Simulation summary

interstitial H near the interface of HfO2 on GaAs(110), 1.7 Å into the amorphous HfO2 from interface 2, the lower (110) face of GaAs against HfO2, bonded to 1 O at charge +1, bonded to 1 Ga + 1 Hf at charge -1; HSE (remark: one site in one model; one charge is only metastable; the H stays a proton, with its electrons on the stack's own atoms; this method missed its lab check); vertical charge transition level above the GaAs VBM (charge 0 → +1): 0.92 eV; energy gained by relaxing the defect in charge state +1 from the geometry of charge state 0: 0.64 eV; ΔQ = (Σ mi ΔR_i²)^½ between charge states +1 and 0: 5.5 amu^½ Å